First-principles data

Within r2SCAN+rVV10 with HSE06 band edges, Pd(Mg) in MgZnSe₂ [P4̄m2] (ordered alloy, at the chemical-potential limit that minimizes the defect formation energy, μ_Pd = -0.26 eV and μ_Mg = -2.44 eV referenced to the elements) (remark: not checked against measurements) is found to have an energy of formation for net charge +2 with the electron chemical potential at the VBM of 0.96 eV, an energy of formation for net charge +1 with the electron chemical potential at the VBM of 0.84 eV, an energy of formation for net charge 0 with the electron chemical potential at the VBM of 1.64 eV, an energy of formation for net charge -1 with the electron chemical potential at the VBM of 3.37 eV, an energy of formation for net charge -2 with the electron chemical potential at the VBM of 6.24 eV and a ΔHf (EF = E_VBM + Eg/2) of 1.64 eV.
TiFI₃ + HI → TiI₄ + HF (gas-phase protonolysis) was studied in PW6B95-D3(BJ)//ωB97X-D3(BJ) (remark: the same calculation in ωB97M-V missed its lab check on activation energies), where its H(TS) − H(separated reactants) at 298 K on the singlet (S = 0) surface equals 60.4 kJ mol⁻¹.
Within PBE0-D3(BJ)//ωB97X-D3(BJ), the gas-phase oxidative addition of CH₃CH₂I to Ir(CH₂CHCH₂)(CO)₂ to form Ir(CH₂CHCH₂)(C₂H₅)I(CO)₂ (remark: the same calculation in ωB97M-V missed its lab check on activation energies; backside and radical paths weren't searched) is found to have a H(TS) − H(separated reactants) at 298 K on the singlet (S = 0) surface of 129.3 kJ mol⁻¹.
a shorted capacitor of polar (Pca21) Hf0.5Zr0.5O2 (111) between Ir(111) electrodes (6 cation planes thick, ordered alloy, fcc Ir strained to fit the film, abrupt single-domain model, polarization counted from cubic fluorite, with 1/2 O removed for each outermost cation at its top interface, polarized away from the top interface) was studied in PBEsol with a finer k-mesh on r2SCAN+rVV10 geometries (remark: the same calculation in HSE06 missed its lab check), where its EC − EF at the interface that the polarisation points away from equals 1.69 eV, its n-type Schottky barrier with polarisation pointing towards the interface equals 1.95 eV, its EF − EV at the interface that the polarisation points away from equals 2.31 eV and its hole injection barrier at the electrode to which the polarization points equals 2.05 eV.
A Ti atom (bonded to 4 N, and to F of the surface) of intact adsorbed Ti(NMe2)4 on Si(100)-(2×1), with one F on each dimer atom (coverage 0.85 per nm²) was studied in r2SCAN+rVV10 (remark: partly dissociated, with a bond stretched by over 18%; at best metastable, as a reacted form is lower), where its shortest Ti–N bond equals 1.87 Å, its distance from Ti to its farthest bonded N neighbor equals 2.29 Å, its Ti(adsorbate)-F(surface) bond distance equals 2.18 Å and its height above the topmost non-hydrogen atom of the adsorbate-free surface equals 2.0 Å.
Ti on W's site in amorphous W64B20N16 (mean over sites) was studied in DFT-r2SCAN (remark: not checked against measurements; a learned potential made the glass; some hops end in hardly any well; sites were chosen for an easy hop of the host's atom), where its barrier to jump into a neighbouring W vacancy equals 0.45 eV and its activation energy of the vacancy hop relative to that of W itself (difference in barriers minus vacancy binding) equals -0.77 eV.
Within RPBE//rev-vdW-DF2, CH₃CH₂CH₂N(CH₃)CH₃* → CH₃CHCH₂N(CH₃)CH₃* + H* on the Ni/Si-terminated NiSi(010) surface (lattice parameters b < a < c) (remark: not checked against measurements) is found to have a reaction energy E_rxn, non-interacting separate adsorbates of -0.37 eV.
Within HSE06 ΔSCF on r2SCAN+rVV10 geometries, a C atom (in C8H20N2OTa; bonded to 3 H and C; C-C 1.52 Å; one of 2 alike) of the adsorbed product of the step O-Ta(NtBu)(NEt2)2* + H2O → O-Ta(NtBu)(NEt2)(OH)* + HNEt2 (earlier: Ta(NtBu)(NEt2)3 binds at O-H and loses NEt2 as HNEt2) on surface-hydroxylated m-HfO₂(1̄11) (2.3 OH_t and 2.3 OH_br per nm²) (coverage 0.76 × 10¹⁴ cm⁻²) (remark: its lab check passed, but had no case like this; the product may have lower forms) is found to have a C 1s binding energy (referenced to the vacuum level of the adsorbate-free surface, calibrated to one measured line) of 290.26 eV.
An ordered monolayer of the sulfonic acid C4H10O3S (R-SO3H → RSO3* + ½ H2, R = butyl) on pristine Ni(111) (packing density 3.21 molecules/nm², 1 per supercell) was studied in r2SCAN+rVV10 on rev-vdW-DF2 geometries (remark: not checked against measurements), where its per-molecule reaction energy ΔEr (from the uncoated surface and gaseous reactant, ΔEr < 0 favorable) equals -1.78 eV and its bare-surface work function Φ0 equals 5.01 eV.
Within DFT-r2SCAN, HfO₂ in the polar orthorhombic Pca2_1 structure with Se substituted on 3.12% of the anion sites (no applied stress or strain, modeled with a Hf₃₂O₆₂Se₂ cell) is found to have a mean strain-clamped static permittivity, electronic plus ionic of 24.0, a static dielectric constant for E ∥ a (long axis), clamped cell of 21.0, a clamped static relative permittivity along b of 24.7 and a static k value along the polar c axis at fixed strain of 26.3.
Within r2SCAN molecular dynamics, the As primary knock-on atom (PKA) in InGaAs₂ (zinc blende with CuAu ordering, recoil atom bonded to 2 Ga and 2 In, 144-atom cell, T = 0 K, recoil about 3° off [11̄1], 5° away from the closest nearest-neighbour bond direction, passing 0.2 Å from the Ga atom 2.5 Å ahead, one MD trajectory, recoil energy 9.95 eV) is found to have a displacement of the primary knock-on atom from its lattice site at 61.89 fs of 0.61 Å, a displacement of the primary knock-on atom from its lattice site at 90.39 fs of 0.21 Å, a displacement of the primary knock-on atom from its lattice site at 137.12 fs of 0.17 Å, a displacement of the primary knock-on atom from its lattice site at 204.62 fs of 0.40 Å, a displacement of the primary knock-on atom from its lattice site at 302.12 fs of 0.20 Å and a displacement of the primary knock-on atom from its lattice site at 452.12 fs of 0.54 Å.
One N2 molecule in amorphous WO3 (at one cell's lowest site, centred 2.98 Å from the nearest atom of the undisturbed glass, closest contact N to O 2.84 Å, at rest) was studied in r2SCAN+rVV10 (remark: a learned potential made the glass; its cells are open ones, with large voids), where its net AIM charge on the molecule equals 0.00 e, its intramolecular bond length equals 1.111 Å, its largest shift in position of a host atom equals 0.17 Å and its ΔE_strain of the amorphous host equals 0.04 eV.